[r²SCAN] Ti₃Ru₄Zn(011̄2) surface [R3̄m], top layer a half-occupied layer of Ti, then 2 Ru: Δz of surface Ti (positive away from the slab center) = -0.29 Å
[r²SCAN] V₂P₅O₁₆(001) surface [P2/c], top layer O, then PO: Δz of surface O (positive away from the slab center) = 0.12 Å
[r²SCAN] Y₅Tl₃(0001) surface [P6₃/mcm], top layer a half-occupied layer of Y, then Y₃Tl₃: Δz of surface Y (positive away from the slab center) = -0.16 Å
[r²SCAN] orthorhombic MoRuP(001) surface, top layer Mo, then P: Δz of surface Mo (positive away from the slab center) = -0.32 Å
[r²SCAN] sodium trihydrogen selenite(101̄) surface [P2₁/c], top layer H (out of HO), then O, O (out of HO), O, NaHSe₂, O and HO: Δz of surface H (positive away from the slab center) = -0.51 Å
[r²SCAN] BaCrS₂(101) surface [P4/nmm], top layer Ba, then S: Δz of surface Ba (positive away from the slab center) = -0.51 Å
[r²SCAN+U] K2NiF4-type Sr₂MnO₄(110) surface, top layer a half-occupied layer of O, then Sr₂MnO₂: Δz of surface O (positive away from the slab center) = -0.22 Å
[r²SCAN] Hf₆C₅(101̄) surface [C2/m], top layer Hf₆C₅, then Hf₆C₅: Δz of surface Hf (positive away from the slab center) = -0.08 Å, Δz of surface C (positive away from the slab center) = 0.00 Å
[r²SCAN] Cu₃AlSe₄(101) surface [I4̄2m], top layer a half-occupied layer of Cu, then Se, Cu, Se and Al: Δz of surface Cu (positive away from the slab center) = -2.26 Å
[r²SCAN] U2Ti [P6/mmm], (10-11) surface, ending in U over Ti: Δz of surface U (positive away from the slab center) = -0.11 Å
[r²SCAN] molybdenum diphosphide(100) surface [Cmc2₁], top layer a half-occupied layer of MoP₂, then MoP₂: Δz of surface Mo (positive away from the slab center) = -0.17 Å, Δz of surface P (positive away from the slab center) = -0.08 Å
[r²SCAN] BeGeAsP(011) surface [I2₁2₁2₁], top layer a half-occupied layer of As, then Ge: Δz of surface As (positive away from the slab center) = -0.19 Å
[r²SCAN] MgAl₄O₇(100) surface [C2/c], top layer O, then Al: Δz of surface O (positive away from the slab center) = -0.20 Å
[r²SCAN] L10 PdZn [P4/mmm], (100) surface, ending in half a plane of Pd over Zn: Δz of surface Pd (positive away from the slab center) = -0.20 Å
[r²SCAN] Ag2Cu2TeO6 [C2/m], (110) surface, ending in Cu over 2 O: Δz of surface Cu (positive away from the slab center) = -0.28 Å
[r²SCAN] Ba(PF₆)F(010) surface [P1̄], top layer a half-occupied layer of F, then F: Δz of surface F (positive away from the slab center) = 0.00 Å
[r²SCAN+rVV10] Sr₅As₄(100) surface [Cmce], top layer As, then 2 Sr: Δz of surface As (positive away from the slab center) = -0.09 Å
[r²SCAN] CaPd2As2 [I4/mmm], (101) surface, ending in half a plane of Ca over Pd: Δz of surface Ca (positive away from the slab center) = -0.44 Å
[r²SCAN] Cu2NiF5 [Cmcm], (010) surface, ending in 2 F over 2 Cu: Δz of surface F (positive away from the slab center) = -0.05 Å
[r²SCAN] CaAuIn(100) surface [Pnma], top layer Ca, then In: Δz of surface Ca (positive away from the slab center) = -0.30 Å
[r²SCAN+rVV10] SnSb₂Te₄(101̄4) surface [R3̄m], top layer Te, then Sb: Δz of surface Te (positive away from the slab center) = -0.09 Å
[r²SCAN] AgScSe₂(101̄1) surface [P3̄m1], top layer a half-occupied layer of Ag, then Se: Δz of surface Ag (positive away from the slab center) = -1.44 Å
[r²SCAN+rVV10] Ga2SnTe [I-42d], (110) surface, ending in half a plane of Ga2SnTe over Ga2SnTe and Ga2SnTe: Δz of surface Sn (positive away from the slab center) = -0.22 Å, Δz of surface Te (positive away from the slab center) = 0.04 Å
[r²SCAN+rVV10] La₄GeBiTe₂(001) surface [P2/m], top layer a half-occupied layer of BiTe, then 2 La: Δz of surface Te (positive away from the slab center) = -0.22 Å, Δz of surface Bi (positive away from the slab center) = -0.03 Å